ScHf3N4 [Pm-3m], interstitial Br
functional: r²SCAN
change in the cell's net magnetic moment due to a single bromine interstitial: 0.00 μB